crystal	space group	case	method	remark	result
O11 Sn4 W1	P-1	-	DFT (PBEsol)	-	magnetic moment 0.00 μB/atom
NaAlF4	Cmcm	-	r2SCAN, of the electrons alone, at long wavelengths	-	birefringence 0.005; refractive index 1.354
Ga2 Pt1 Te7 V2 (0001)	R3m	-	r2SCAN+D4	-	surface energy 0.13 J/m2
F1 Ge4 Na5 Nd4 O16	I-4	-	r2SCAN meta-GGA	-	bulk modulus 92 GPa
Br1 N3 Y4	P3m1	-	r2SCAN+rVV10	-	spin polarisation of the current, negative for the minority spin 26 %; root-mean-square Fermi velocity 4.32 10⁵ m/s; lowest plasma frequency of any direction 1.77 eV; resistivity times mean free path 30.9 10⁻¹⁶ Ω m²; resistivity times mean free path, along the best axis 24.0 10⁻¹⁶ Ω m²; resistivity times mean free path, along the worst axis 72.7 10⁻¹⁶ Ω m²
Al1 Fe4 Mn3 Si2 V2	P-3m1	double counting: fixed, bands: r2scan, kelvin: 600	r2SCAN+DMFT at 600 K with a fixed double counting, paramagnetic, with an assumed rate for phonons	with mostly assumed scattering	paramagnet's Seebeck coefficient at 600 K by DMFT 67 μV/K
BaTaO3	Pm-3m	-	G0W0@r2SCAN	-	narrowing of the bands at the Fermi level by G0W0 from r2SCAN 8 %; occupied bandwidth by G0W0 from r2SCAN 1.13 eV; quasiparticle weight Z at the Fermi level by G0W0 from r2SCAN 0.66
AgInSiSe4	I-4	(112) surface	r2SCAN+rVV10	-	surface energy 0.58 J/m2